ThMgBr$_{6}$ (No. 162) was studied in BEEF-vdW (remark: doubtful), where its mean electron mass equals 8.96 m_e. Li$_{6}$AsBi (No. 187) was studied in DFT (r2SCAN), where its mean electron mass equals 0.29 m_e. ZnMgSe$_{2}$ (No. 31) was studied in DFT-PBEsol, where its mean electron mass equals 0.12 m_e. Zn$_{2}$LiNaAg$_{2}$Se$_{4}$ (No. 21) was studied in optB88-vdW, where its mean electron mass equals 0.17 m_e. Within DFT (r2SCAN), CuHg2AlTeS3 (P1) is found to have a mean electron mass of 0.10 m_e. Within DFT (r2SCAN), FrAgCu2Se2 (C2/m) is found to have a mean electron mass of 0.49 m_e. Within hybrid DFT (HSE06), InAuHf (No. 216) is found to have a mean electron mass of 0.31 m_e. Lu3Y2GaN6 (P-6m2) was studied in DFT (LDA), where its mean electron mass equals 0.44 m_e. Within DFT (r2SCAN), K2NaOI (P4/mmm) is found to have a mean electron mass of 0.36 m_e. IrRhP2S2 (P21) was studied in DFT (r2SCAN) (remark: doubtful), where its mean electron mass equals 1.39 m_e. Within TASK, Au$_{2}$MgO$_{4}$ (No. 88) is found to have a mean electron mass of 3.64 m_e. Within rMS-RPBEl, CaZrP2O8 (C2/m) is found to have a mean electron mass of 1.81 m_e. Within hybrid DFT (HSE06), In4GaAl3P8 (I-4m2) is found to have a mean electron mass of 0.20 m_e. Within N12, Ga$_{3}$AlBa$_{2}$Te$_{8}$ (No. 111) is found to have a mean electron mass of 0.27 m_e. In$_{4}$Rb$_{2}$IClBr$_{4}$ (No. 65) was studied in DFT-PBEsol, where its mean electron mass equals 0.34 m_e. Mg$_{4}$GeTe$_{3}$S$_{2}$ (No. 8) was studied in DFT (r2SCAN), where its mean electron mass equals 0.37 m_e. Ag2ZnZrTe4 (I-4) was studied in hybrid DFT (HSE06), where its mean electron mass equals 0.49 m_e. Ag5ScF8 (C2/m) was studied in DFT (r2SCAN), where its mean electron mass equals 0.55 m_e. Within DFT-PBEsol, Pb$_{5}$SSe$_{3}$Te (No. 160) (remark: doubtful: the gap is so narrow that the bands may be inverted) is found to have a mean electron mass of 0.11 m_e. Al6P3As2Sb (P-4m2) was studied in DFT-PBEsol, where its mean electron mass equals 0.28 m_e. TaCsF$_{6}$ (No. 225) was studied in DFT (r2SCAN) (remark: doubtful), where its mean electron mass equals 8.25 m_e. Within DFT (r2SCAN), GaInLi$_{2}$S$_{3}$Se (No. 1) is found to have a mean electron mass of 0.32 m_e. Within DFT-PBEsol, Nb$_{2}$Mg$_{3}$O$_{8}$ (No. 12) is found to have a mean electron mass of 2.34 m_e. Within HISS, BiInO$_{4}$ (No. 65) is found to have a mean electron mass of 0.21 m_e. ZnPdLuYO$_{6}$ (No. 146) was studied in DFT (r2SCAN), where its mean electron mass equals 2.19 m_e. Within DFT-PBEsol, Be2Cd2SeTe3 (Fmm2) is found to have a mean electron mass of 0.15 m_e. BaLaAgS3 (Cmcm) was studied in DFT-PBEsol, where its mean electron mass equals 0.87 m_e. Within TASK, MgNa$_{2}$H$_{4}$ (No. 139) is found to have a mean electron mass of 0.59 m_e. Within DFT (LDA), ZnCuAgSiSe$_{4}$ (No. 82) (remark: doubtful: the gap is so narrow that the bands may be inverted) is found to have a mean electron mass of 0.06 m_e. Within r2SCAN+rVV10, SrBaC$_{2}$O$_{6}$ (No. 11) is found to have a mean electron mass of 0.82 m_e. Within DFT (r2SCAN), Al$_{3}$BP$_{3}$As (No. 25) (remark: doubtful) is found to have a mean electron mass of 0.32 m_e. Within mBEEF, NaK$_{2}$P (No. 216) is found to have a mean electron mass of 0.21 m_e.